Relaxed structures from a DFT study of N on O's site near the interface of Al2O3 on Al0.25Ga0.75N(0001)

They can include metastable forms and reference structures, such as a clean host or a free molecule. Learned potentials proposed many of the starting structures, and made any amorphous part.

A periodic cell (Al71Ga56H4N76O78, charge +2, net moment 1 μB), relaxed in r2SCAN:
285
Lattice="11.4785 0 0 -0.4415 11.47 0 -0.3357 -0.4538 23.5157" pbc="T T T"
N 3.511 0.9 0.023
N 5.599 3.176 0.028
N 2.554 3.985 0.081
N 10.988 4.765 0.083
N 7.889 5.481 0.065
N 0.808 10.077 0.067
N 0.378 1.67 0.202
N 8.755 2.382 0.162
N 4.739 6.293 0.218
N 6.944 8.592 0.18
N 3.966 9.337 0.248
N 6.555 0.163 0.32
N 1.76 7.076 0.274
N 10.069 7.828 0.321
N 9.136 10.918 0.319
Al 5.199 1.455 0.741
Ga 2.19 2.182 0.737
Ga 7.384 3.714 0.704
Ga 10.505 2.994 0.762
Ga 4.337 4.468 0.767
Ga 1.247 5.247 0.793
Ga 9.616 5.982 0.809
Ga 6.575 6.759 0.785
Ga 2.576 10.62 0.766
Ga 10.973 11.332 0.819
Al 8.303 0.707 0.894
Al 3.507 7.578 0.851
Ga 0.376 8.34 0.863
Ga 8.693 9.081 0.897
Al 5.685 9.835 0.865
N 5.182 1.396 2.676
N 2.163 2.172 2.703
N 10.528 2.968 2.711
N 7.409 3.723 2.69
N 4.325 4.488 2.72
N 1.254 5.301 2.747
N 6.541 6.797 2.735
N 3.409 7.563 2.735
N 5.671 9.893 2.75
N 2.561 10.672 2.721
N 8.252 0.679 2.768
N 9.631 6.008 2.761
N 0.406 8.305 2.799
N 8.738 9.089 2.813
N 10.958 11.371 2.757
Al 6.513 0.183 3.348
Al 3.452 0.934 3.342
Ga 5.647 3.195 3.328
Ga 2.558 3.978 3.348
Ga 4.765 6.285 3.349
Ga 0.375 1.697 3.363
Ga 8.747 2.473 3.361
Ga 10.967 4.744 3.384
Ga 7.848 5.502 3.36
Al 1.695 7.044 3.377
Ga 10.08 7.804 3.385
Ga 6.964 8.58 3.407
Ga 3.879 9.367 3.353
Ga 0.818 10.115 3.402
Ga 9.174 10.888 3.401
N 6.524 0.184 5.25
N 3.409 0.901 5.26
N 0.316 1.726 5.322
N 8.787 2.481 5.323
N 5.648 3.219 5.286
N 2.548 3.981 5.3
N 10.934 4.709 5.345
N 7.816 5.548 5.315
N 4.799 6.319 5.308
N 1.669 7.04 5.277
N 10.038 7.844 5.337
N 3.842 9.393 5.306
N 0.829 10.132 5.349
N 6.993 8.567 5.36
N 9.175 10.843 5.355
Ga 8.288 0.686 5.928
Ga 5.178 1.435 5.906
Ga 2.102 2.197 5.947
Ga 7.418 3.739 5.921
Ga 4.323 4.514 5.891
Ga 9.611 6.031 5.917
Al 6.532 6.811 5.908
Ga 3.434 7.585 5.916
Ga 0.351 8.333 5.938
Al 8.737 9.09 5.934
Ga 5.635 9.873 5.916
Al 2.553 10.637 5.931
Ga -0.086 -0.078 5.965
Al 10.508 2.963 5.952
Ga 1.227 5.26 5.95
N 4.265 4.506 7.835
N 6.526 6.818 7.801
N 8.749 9.11 7.836
N 2.56 10.616 7.837
N -0.062 -0.04 7.932
N 8.283 0.717 7.899
N 5.158 1.455 7.865
N 2.056 2.237 7.932
N 10.493 2.914 7.872
N 7.434 3.71 7.884
N 1.249 5.236 7.931
N 9.615 6.024 7.862
N 3.433 7.633 7.876
N 0.345 8.331 7.894
N 5.58 9.887 7.872
Ga 5.617 3.249 8.44
Ga 4.753 6.306 8.419
Ga 6.956 8.627 8.438
Ga 6.498 0.201 8.496
Ga 3.391 0.93 8.511
Al 0.329 1.7 8.543
Al 8.743 2.462 8.463
Al 2.569 3.981 8.478
Ga 10.904 4.735 8.497
Ga 7.837 5.54 8.457
Ga 1.676 7.065 8.498
Ga 10.054 7.804 8.5
Al 3.851 9.389 8.474
Ga 0.801 10.109 8.545
Ga 9.191 10.896 8.496
N 8.761 2.488 10.373
N 5.582 3.288 10.387
N 2.639 3.995 10.396
N 7.802 5.56 10.412
N 4.754 6.286 10.35
N 6.926 8.713 10.378
N 3.842 9.431 10.379
N 6.452 0.218 10.486
N 3.359 0.9 10.492
N 0.294 1.701 10.506
N 10.865 4.72 10.477
N 1.68 7.049 10.48
N 10.05 7.776 10.454
N 0.83 10.071 10.535
N 9.207 10.901 10.469
Ga 7.378 3.75 10.891
Ga 1.224 5.223 10.874
Ga 8.268 0.694 11.043
Ga 5.112 1.528 11.024
Al 10.456 2.958 11.03
Al 4.358 4.575 11.006
Ga 6.49 6.882 10.951
Ga 3.48 7.611 10.966
Ga 8.735 9.115 10.989
Al 5.582 9.914 10.994
Ga 2.08 2.245 11.055
Ga 0.326 8.273 11.129
Al 2.54 10.615 11.12
Ga -0.071 -0.153 11.202
Ga 9.527 6.029 11.161
O 7.305 3.436 12.742
O 1.161 5.032 12.717
O 6.566 7.359 12.726
O 5.324 9.923 12.742
O 4.669 4.742 12.801
O 3.838 7.5 12.779
O 9.042 8.991 12.822
O 4.746 2.003 12.861
O 10.407 3.033 12.868
O 2.558 10.806 12.935
O 1.881 2.439 12.998
O 8.968 6.131 13.006
O 0.219 7.924 13.046
O -0.336 10.821 13.07
H 8.478 0.706 13.275
Al 8.119 7.681 13.541
Al 5.672 3.379 13.639
Al 0.545 3.592 13.624
Al 8.748 2.999 13.696
Al 5.293 8.299 13.693
Al 3.954 6.067 13.805
Al 0.834 6.422 13.769
Al 4.144 10.718 13.837
Al 3.326 2.13 13.988
Al 10.541 9.169 13.959
O 8.681 1.154 14.183
Al 1.149 11.142 14.219
O -0.388 5.459 14.6
O 2.38 6.187 14.675
O 5.465 0.398 14.85
Al 9.306 5.753 14.781
O 6.935 8.6 14.759
O 4.206 3.409 14.927
O 5.083 6.791 14.911
O 4.204 9.297 14.868
Al 10.237 0.41 15.042
O 9.567 7.64 14.979
O 3.047 0.703 15.052
O 0.481 0.802 15.123
O 6.808 2.851 15.057
O 9.047 3.979 15.07
O 9.433 10.197 15.123
O 0.711 9.651 15.151
O 0.819 3.415 15.366
Al 6.918 1.085 15.476
O 7.493 5.859 15.517
Al 7.95 9.593 15.865
Al 6.479 7.253 16
Al 7.479 4.162 16.186
Al -0.172 4.818 16.292
Al 4.396 0.767 16.415
O 10.047 1.48 16.408
Al 2.324 6.363 16.446
O 7.256 11.128 16.391
Al 0.374 2.033 16.457
Al 3.993 9.02 16.559
Al 4.28 3.813 16.66
O 9.705 5.743 16.82
O 2.47 8.113 16.76
Al 0.95 9.133 16.818
Al 9.607 7.517 16.882
O 0.724 6.13 16.952
O 7.952 8.203 16.979
O 6.055 1.377 17.073
O 5.905 4.37 17.216
O 5.29 7.956 17.219
O 3.666 2.241 17.304
O 3.276 5.15 17.29
O 10.771 8.779 17.337
O 3.911 10.65 17.296
O -0.348 3.472 17.466
O 8.439 3.734 17.674
Al 9.556 2.408 17.792
Al 7.127 0.37 17.966
N 0.815 1.477 18.375
O 1.544 9.836 18.4
O 8.529 1.161 18.641
Al 9.107 5.264 18.567
O 9.725 7.108 18.912
Al 5.072 7.587 18.945
Al 5.972 4.565 19.037
O 10.86 1.739 19.073
Al 3.514 2.303 19.119
Al 10.212 9.055 19.059
O 8.602 10.005 19.108
O 5.859 10.76 19.085
Al 0.446 3.319 19.197
O 2.249 3.633 19.21
Al 2.978 5.275 19.246
Al 4.018 10.57 19.194
Al 1.432 -0.123 19.254
O 4.706 5.905 19.292
O 3.736 8.725 19.255
O 3.283 0.521 19.38
O 1.728 6.555 19.37
O -0.675 10.73 19.355
Al 9.798 0.22 19.496
O 10.697 4.773 19.463
Al 1.945 8.359 19.538
O 5.004 3.168 19.593
O 7.576 5.142 19.588
Al -0.137 6.519 19.694
Al 7.047 9.636 19.724
O 6.497 8.026 19.799
O 0.141 8.348 19.973
O 1.572 -0.345 21.1
O 0.561 3.403 21.119
O 9.343 0.525 21.226
O 3.081 5.037 21.179
O 3.952 10.551 21.155
O 6.748 1.911 21.256
O 3.433 2.191 21.29
O 8.967 3.707 21.425
O 10.825 6.22 21.442
O 2.059 8.597 21.35
Al 5.333 2.861 21.508
O 5.839 4.687 21.465
Al 7.63 5.043 21.537
O 7.236 9.7 21.483
Al 3.17 0.364 21.611
O 8.03 6.841 21.602
O 4.833 7.561 21.588
O 9.999 9.156 21.576
Al 2.251 3.547 21.719
Al 10.632 4.396 21.675
Al 0.468 9.488 21.65
Al 8.361 2.001 21.798
Al 6.642 7.996 21.757
Al 4.498 5.813 21.878
Al 3.682 8.928 21.902
Al 9.65 7.414 22.013
Al 8.764 10.392 22.023
H 0.043 1.19 22.697
H 6.257 -0.296 22.81
H 1.39 6.652 22.769

A periodic cell (Al71Ga56H4N76O78, charge +2, net moment 1 μB), relaxed in r2SCAN:
285
Lattice="11.4785 0 0 -0.4415 11.47 0 -0.3357 -0.4538 23.5157" pbc="T T T"
N 3.512 0.899 0.012
N 5.596 3.182 0.047
N 2.555 3.992 0.085
N 10.978 4.78 0.061
N 7.871 5.494 0.086
N 0.809 10.09 0.073
N 0.371 1.677 0.203
N 8.746 2.397 0.178
N 4.729 6.296 0.233
N 6.934 8.592 0.196
N 6.552 0.166 0.33
N 1.753 7.083 0.278
N 10.061 7.84 0.333
N 3.959 9.334 0.262
N 9.124 10.918 0.34
Al 5.194 1.459 0.736
Ga 2.19 2.187 0.716
Ga 10.501 3.014 0.746
Ga 7.378 3.722 0.705
Ga 4.33 4.469 0.769
Ga 1.234 5.249 0.771
Ga 9.613 5.986 0.794
Ga 6.563 6.763 0.794
Ga 2.575 10.629 0.759
Ga 10.965 11.34 0.813
Al 8.299 0.719 0.897
Al 3.497 7.578 0.856
Ga 0.371 8.349 0.858
Ga 8.683 9.085 0.906
Al 5.679 9.839 0.867
N 5.18 1.398 2.683
N 2.161 2.175 2.696
N 10.525 2.976 2.711
N 7.407 3.728 2.704
N 4.322 4.493 2.729
N 1.251 5.307 2.74
N 6.534 6.803 2.749
N 3.406 7.567 2.743
N 2.559 10.677 2.723
N 8.249 0.687 2.78
N 9.629 6.014 2.76
N 0.404 8.311 2.8
N 8.734 9.095 2.828
N 5.668 9.9 2.76
N 10.954 11.376 2.762
Al 6.51 0.19 3.349
Al 3.448 0.94 3.332
Ga 0.375 1.704 3.347
Ga 5.644 3.201 3.32
Ga 2.553 3.982 3.334
Ga 4.76 6.289 3.348
Ga 3.873 9.371 3.345
Ga 8.748 2.48 3.357
Ga 10.966 4.753 3.371
Ga 7.848 5.509 3.353
Al 1.69 7.046 3.369
Ga 10.08 7.807 3.375
Ga 6.96 8.584 3.405
Ga 0.817 10.119 3.393
Ga 9.171 10.895 3.398
N 6.527 0.189 5.267
N 3.407 0.905 5.258
N 0.319 1.73 5.317
N 8.788 2.483 5.34
N 5.646 3.225 5.287
N 2.547 3.985 5.295
N 10.935 4.716 5.341
N 7.818 5.555 5.316
N 4.799 6.324 5.313
N 1.67 7.044 5.275
N 10.04 7.847 5.336
N 3.841 9.396 5.305
N 0.831 10.135 5.348
N 6.993 8.571 5.367
N 9.174 10.85 5.372
Ga -0.076 -0.072 5.949
Ga 8.29 0.691 5.927
Ga 5.17 1.445 5.891
Ga 2.103 2.204 5.935
Al 10.518 2.971 5.937
Ga 7.413 3.751 5.905
Ga 4.319 4.52 5.881
Ga 1.229 5.265 5.94
Ga 9.614 6.035 5.908
Al 6.532 6.813 5.903
Ga 3.433 7.588 5.909
Ga 0.352 8.335 5.928
Al 8.739 9.087 5.923
Ga 5.632 9.868 5.902
Al 2.554 10.64 5.922
N 4.268 4.51 7.83
N 6.531 6.822 7.8
N 8.755 9.101 7.835
N 2.568 10.62 7.833
N -0.048 -0.038 7.928
N 5.148 1.465 7.859
N 2.058 2.243 7.926
N 10.509 2.925 7.863
N 7.432 3.724 7.876
N 1.257 5.242 7.926
N 9.62 6.026 7.86
N 3.436 7.635 7.874
N 0.349 8.332 7.889
N 5.579 9.879 7.867
N 8.286 0.721 7.968
Ga 6.45 0.189 8.447
Al 8.761 2.511 8.416
Ga 5.617 3.259 8.43
Ga 4.756 6.308 8.414
Ga 6.96 8.624 8.434
Ga 3.381 0.935 8.508
Al 0.339 1.706 8.536
Al 2.573 3.985 8.473
Ga 10.92 4.748 8.49
Ga 7.843 5.551 8.455
Ga 1.682 7.068 8.496
Ga 10.067 7.797 8.502
Al 3.848 9.385 8.472
Ga 0.816 10.103 8.537
Ga 9.232 10.863 8.457
N 4.765 6.288 10.345
N 8.777 2.513 10.36
N 5.588 3.289 10.377
N 2.648 3.997 10.39
N 7.815 5.56 10.413
N 6.935 8.717 10.374
N 3.853 9.437 10.38
N 6.45 0.223 10.496
N 3.36 0.903 10.488
N 0.3 1.699 10.497
N 10.877 4.726 10.467
N 1.691 7.056 10.477
N 10.058 7.78 10.458
N 0.84 10.068 10.519
N 9.212 10.903 10.492
Ga 8.269 0.709 10.57
Ga 7.369 3.765 10.898
Ga 1.238 5.23 10.876
Ga 5.095 1.547 11.034
Al 10.487 2.971 11.028
Al 4.365 4.578 11.004
Ga 6.498 6.879 10.954
Ga 3.49 7.611 10.969
Ga 8.736 9.097 11.007
Al 5.59 9.901 10.998
Ga 2.084 2.255 11.068
Ga 0.338 8.273 11.144
Al 2.546 10.617 11.123
Ga -0.039 -0.15 11.207
Ga 9.542 6.027 11.176
O 7.304 3.359 12.726
O 1.174 5.037 12.708
O 6.601 7.35 12.722
O 5.362 9.922 12.745
O 10.407 3.04 12.846
O 4.697 4.741 12.791
O 3.873 7.499 12.773
O 9.042 8.989 12.832
O 4.723 2.011 12.855
O 2.573 10.804 12.934
O 1.869 2.454 12.989
O 8.989 6.103 13.014
O -0.292 10.768 13.025
O 0.223 7.903 13.05
H 8.597 0.466 13.429
Al 5.664 3.361 13.65
Al 8.152 7.652 13.564
Al 8.765 2.978 13.674
Al 0.527 3.625 13.656
Al 5.331 8.28 13.703
Al 3.971 6.06 13.801
Al 0.833 6.404 13.787
Al 4.147 10.683 13.827
Al 3.3 2.14 14.002
Al 10.563 9.166 13.972
O 8.763 1.121 14.124
Al 1.124 11.162 14.219
O -0.378 5.369 14.574
O 2.398 6.181 14.659
O 5.394 0.406 14.836
Al 9.325 5.719 14.818
O 6.952 8.571 14.758
O 4.205 3.42 14.919
O 5.104 6.774 14.906
O 4.239 9.278 14.867
O 9.59 7.62 14.981
O 2.983 0.726 15.068
O 0.429 0.831 15.061
O 6.804 2.807 15.059
O 9.029 3.937 15.059
O 0.701 9.66 15.142
O 9.426 10.2 15.113
Al 10.217 0.415 15.177
O 0.875 3.411 15.379
Al 6.819 1.071 15.521
O 7.5 5.834 15.511
Al 7.959 9.566 15.863
Al 6.495 7.229 16.014
Al 7.483 4.136 16.195
Al -0.137 4.795 16.323
O 7.218 11.106 16.326
Al 4.317 0.753 16.437
Al 2.329 6.376 16.43
O 10.083 1.472 16.525
Al 0.443 2.025 16.481
Al 4.009 9.011 16.562
Al 4.261 3.823 16.661
O 2.486 8.12 16.727
O 9.717 5.708 16.789
Al 0.96 9.126 16.807
O 0.697 6.212 16.851
Al 9.636 7.489 16.935
O 7.964 8.184 16.978
O 5.993 1.32 17.093
O 5.893 4.366 17.203
O 5.298 7.938 17.221
O 3.67 2.256 17.303
O 3.232 5.139 17.288
O 10.766 8.817 17.318
O 3.89 10.631 17.299
O -0.297 3.461 17.498
O 8.43 3.734 17.679
Al 7.083 0.291 17.944
Al 9.533 2.406 17.92
N 1.176 1.43 18.15
O 1.547 9.811 18.396
O 8.445 1.08 18.59
Al 9.108 5.241 18.586
O 9.731 7.092 18.855
Al 5.956 4.561 19.033
Al 5.069 7.568 18.953
Al 10.255 9.197 19.02
Al 3.501 2.297 19.113
O 5.863 10.668 19.066
Al 1.49 -0.096 19.178
Al 0.403 3.135 19.22
O 8.641 10.014 19.167
Al 4.043 10.532 19.22
O 2.229 3.607 19.26
Al 2.931 5.264 19.261
O 4.676 5.89 19.279
O 1.685 6.565 19.343
O 3.727 8.699 19.258
O -0.67 10.903 19.256
O 3.381 0.508 19.44
O 10.462 2.05 19.416
O 10.673 4.794 19.514
Al 1.929 8.36 19.544
Al 9.79 0.377 19.558
O 4.994 3.167 19.592
O 7.554 5.147 19.589
Al -0.172 6.539 19.696
Al 7.087 9.596 19.733
O 6.498 7.996 19.808
O 0.111 8.405 19.961
O 1.591 -0.357 21.055
O 0.567 3.397 21.16
O 3.057 5.064 21.189
O 3.973 10.513 21.179
O 9.286 0.512 21.29
O 6.736 1.916 21.278
O 3.444 2.199 21.317
O 2.044 8.575 21.358
Al 5.318 2.861 21.504
O 8.928 3.744 21.464
O 5.821 4.689 21.479
Al 7.614 5.051 21.543
O 10.832 6.265 21.453
O 7.226 9.675 21.497
Al 3.191 0.358 21.574
Al 10.621 4.409 21.595
O 8.032 6.844 21.616
O 4.827 7.551 21.599
O 10.012 9.185 21.613
Al 0.468 9.504 21.649
Al 2.245 3.553 21.709
Al 8.355 2.022 21.801
Al 6.632 7.984 21.767
Al 4.483 5.81 21.89
Al 3.669 8.907 21.914
Al 9.649 7.438 22.022
Al 8.742 10.385 22.039
H 0.03 1.206 22.697
H 6.255 -0.295 22.819
H 1.384 6.663 22.773

A periodic cell (Al71Ga56H4N76O78, net moment 1 μB), relaxed in r2SCAN:
285
Lattice="11.4785 0 0 -0.4415 11.47 0 -0.3357 -0.4538 23.5157" pbc="T T T"
N 3.494 0.889 0.019
N 5.574 3.181 0.04
N 2.527 4.003 0.117
N 10.945 4.796 0.123
N 7.844 5.497 0.071
N 0.8 10.089 0.069
N 0.355 1.685 0.198
N 8.719 2.4 0.154
N 4.713 6.294 0.219
N 6.922 8.598 0.191
N 6.535 0.166 0.321
N 1.734 7.082 0.284
N 10.039 7.845 0.334
N 3.948 9.328 0.266
N 9.114 10.927 0.331
Al 5.174 1.461 0.731
Ga 2.181 2.182 0.72
Ga 7.345 3.723 0.69
Ga 10.472 3.006 0.754
Ga 4.317 4.466 0.77
Ga 1.219 5.254 0.808
Ga 9.568 6.002 0.818
Ga 6.541 6.767 0.788
Ga 2.565 10.626 0.762
Ga 10.956 11.341 0.808
Al 8.281 0.721 0.884
Al 3.484 7.575 0.855
Ga 0.353 8.352 0.858
Ga 8.667 9.097 0.903
Al 5.665 9.839 0.867
N 5.167 1.396 2.675
N 2.148 2.171 2.699
N 10.51 2.971 2.707
N 7.392 3.729 2.69
N 4.31 4.492 2.73
N 6.519 6.802 2.742
N 3.392 7.561 2.741
N 2.547 10.672 2.724
N 8.235 0.686 2.763
N 1.234 5.306 2.761
N 9.607 6.016 2.771
N 0.39 8.308 2.799
N 8.721 9.094 2.82
N 5.657 9.895 2.753
N 10.945 11.374 2.752
Al 6.498 0.187 3.343
Al 3.438 0.935 3.337
Ga 5.633 3.196 3.323
Ga 2.542 3.977 3.345
Ga 0.361 1.701 3.354
Ga 8.729 2.478 3.356
Ga 10.945 4.748 3.382
Ga 7.827 5.504 3.362
Ga 4.748 6.285 3.355
Al 1.677 7.046 3.38
Ga 10.064 7.809 3.385
Ga 6.948 8.582 3.409
Ga 3.864 9.367 3.35
Ga 0.804 10.118 3.398
Ga 9.159 10.895 3.395
N 6.516 0.182 5.244
N 3.4 0.9 5.255
N 0.308 1.725 5.314
N 8.779 2.479 5.316
N 5.64 3.217 5.281
N 2.539 3.979 5.299
N 10.923 4.708 5.343
N 7.806 5.547 5.316
N 4.791 6.317 5.313
N 1.66 7.037 5.277
N 10.03 7.841 5.336
N 3.835 9.39 5.302
N 0.822 10.129 5.345
N 9.168 10.842 5.348
N 6.985 8.564 5.36
Ga 8.28 0.683 5.926
Ga 5.171 1.433 5.903
Ga 2.094 2.194 5.946
Al 10.5 2.96 5.949
Ga 7.41 3.736 5.92
Ga 4.315 4.509 5.891
Ga 9.601 6.028 5.922
Al 6.526 6.809 5.912
Ga 3.425 7.583 5.918
Ga 0.343 8.329 5.938
Al 8.73 9.089 5.932
Ga 5.628 9.871 5.916
Al 2.547 10.635 5.925
Ga 11.385 -0.079 5.96
Ga 1.218 5.257 5.952
N 4.266 4.5 7.833
N 6.529 6.811 7.8
N 8.75 9.101 7.828
N 2.565 10.611 7.825
N -0.06 -0.047 7.919
N 8.282 0.71 7.885
N 5.157 1.45 7.854
N 2.055 2.232 7.925
N 10.494 2.907 7.861
N 7.435 3.703 7.874
N 1.248 5.229 7.929
N 9.614 6.016 7.864
N 3.429 7.627 7.872
N 0.344 8.319 7.887
N 5.581 9.879 7.864
Ga 5.624 3.24 8.442
Ga 4.754 6.302 8.418
Ga 6.959 8.622 8.441
Ga 6.498 0.196 8.501
Ga 3.393 0.925 8.51
Al 0.327 1.692 8.542
Al 8.744 2.451 8.465
Al 2.569 3.974 8.48
Ga 10.902 4.723 8.505
Ga 7.837 5.527 8.469
Ga 1.675 7.057 8.508
Ga 10.055 7.797 8.507
Al 3.853 9.382 8.472
Ga 0.806 10.099 8.534
Ga 9.191 10.888 8.498
N 8.77 2.47 10.35
N 4.763 6.282 10.339
N 5.598 3.277 10.38
N 2.648 3.986 10.391
N 7.808 5.541 10.419
N 6.933 8.702 10.376
N 3.852 9.419 10.37
N 9.211 10.888 10.443
N 6.455 0.209 10.462
N 3.366 0.895 10.481
N 0.299 1.687 10.494
N 10.87 4.701 10.477
N 1.688 7.035 10.483
N 10.059 7.764 10.455
N 0.849 10.051 10.499
Ga 7.4 3.72 10.919
Ga 1.229 5.207 10.888
Ga 5.122 1.518 11.031
Al 10.451 2.934 11.042
Al 4.376 4.567 10.993
Ga 6.499 6.87 10.96
Ga 3.49 7.603 10.975
Ga 8.743 9.113 10.997
Al 5.591 9.913 10.991
Ga 8.275 0.685 11.064
Ga 2.082 2.233 11.06
Ga 0.336 8.265 11.146
Al 2.55 10.605 11.113
Ga -0.065 -0.182 11.18
Ga 9.535 6.015 11.176
H 8.3 0.676 12.595
O 1.151 5 12.719
O 6.589 7.348 12.727
O 5.334 9.914 12.732
O 7.33 3.378 12.754
O 4.726 4.764 12.76
O 3.865 7.487 12.78
O 9.059 8.967 12.82
O 4.736 2.024 12.853
O 10.4 2.987 12.868
O 2.588 10.797 12.911
O 1.878 2.433 12.98
O 8.992 6.117 13.008
O 0.232 7.885 13.05
O -0.246 10.712 12.979
Al 5.686 3.392 13.635
Al 0.517 3.559 13.645
Al 8.148 7.657 13.554
Al 5.316 8.298 13.698
Al 8.753 2.867 13.751
Al 3.982 6.043 13.805
Al 0.833 6.383 13.785
Al 4.165 10.74 13.835
Al 10.565 9.194 13.945
Al 3.318 2.164 13.989
Al 1.132 11.162 14.18
O 8.67 1.286 14.601
O -0.378 5.393 14.605
O 2.401 6.171 14.657
O 5.534 0.407 14.829
Al 9.322 5.717 14.796
O 6.96 8.569 14.757
O 4.143 3.523 14.861
O 5.098 6.781 14.919
O 4.24 9.31 14.867
O 3.08 0.699 15.01
O 0.412 0.842 14.984
O 9.587 7.618 14.987
O 6.689 2.919 15.088
O 9.029 3.962 15.06
O 0.743 9.672 15.136
O 9.47 10.203 15.11
Al 10.152 0.458 15.223
Al 7.038 1.094 15.438
O 0.855 3.392 15.376
O 7.516 5.854 15.532
Al 8 9.555 15.846
Al 6.506 7.241 16.012
Al 7.495 4.141 16.19
Al -0.124 4.77 16.325
Al 4.508 0.756 16.374
Al 2.353 6.356 16.427
O 7.27 11.026 16.413
Al 0.537 1.959 16.478
Al 4.335 3.852 16.605
Al 4.028 9.033 16.557
O 10.298 1.309 16.735
O 2.515 8.107 16.728
O 9.737 5.713 16.829
Al 0.989 9.122 16.785
O 0.736 6.161 16.889
Al 9.644 7.493 16.908
O 6.15 1.351 17.047
O 7.982 8.181 16.985
O 3.801 2.253 17.172
O 5.923 4.413 17.235
O 5.311 7.953 17.224
O 3.265 5.12 17.296
O 10.804 8.792 17.311
O 3.954 10.659 17.305
O -0.216 3.434 17.535
O 8.49 3.708 17.672
Al 7.173 0.308 17.941
Al 9.629 2.394 17.936
N 1.512 1.339 17.994
O 1.577 9.78 18.386
Al 9.074 5.256 18.558
O 8.507 1.123 18.654
Al 3.246 2.246 18.869
O 9.724 7.143 18.882
Al 5.075 7.586 18.946
Al 10.264 9.183 19
Al 1.526 -0.133 19.149
Al 5.889 4.548 19.055
O 5.911 10.718 19.093
O 8.675 10.027 19.199
Al 4.101 10.566 19.226
O -0.631 10.889 19.239
Al 0.287 3.391 19.326
O 2.107 3.64 19.251
Al 2.933 5.244 19.257
O 4.655 5.925 19.306
O 3.753 8.729 19.278
O 10.619 2.037 19.443
O 1.688 6.567 19.366
O 3.434 0.511 19.491
O 4.788 3.201 19.545
O 10.637 4.852 19.49
Al 1.954 8.359 19.544
Al 9.857 0.386 19.564
O 7.526 5.131 19.576
Al -0.181 6.577 19.703
Al 7.108 9.608 19.725
O 6.501 8.013 19.809
O 0.124 8.421 19.978
O 1.602 -0.364 21.042
O 6.704 1.988 21.222
O 0.53 3.529 21.223
O 3.043 5.058 21.194
O 4.003 10.521 21.213
O 9.295 0.534 21.289
O 3.389 2.206 21.416
Al 5.221 2.856 21.421
O 5.792 4.68 21.432
O 2.055 8.575 21.363
O 8.928 3.761 21.469
Al 7.586 5.048 21.516
O 10.811 6.282 21.467
O 7.233 9.681 21.497
Al 3.198 0.371 21.554
O 8.015 6.842 21.61
O 4.828 7.556 21.608
O 10.011 9.192 21.624
Al 0.474 9.503 21.638
Al 2.228 3.567 21.744
Al 10.583 4.462 21.727
Al 8.322 2.034 21.774
Al 6.625 7.995 21.759
Al 4.471 5.815 21.871
Al 3.676 8.916 21.917
Al 9.624 7.456 22.022
Al 8.745 10.4 22.028
H 0.011 1.21 22.692
H 6.226 -0.308 22.811
H 1.367 6.651 22.779
